Simulation summary

## clean InP(110), O atom (bonded to C, and to In of the surface; accepting an H bond from O) of intact adsorbed acetylacetone (enol), surface coverage 0.68 nm⁻²
r2SCAN on r2SCAN+rVV10 geometries results
O Bader charge (ground state): -1.24 e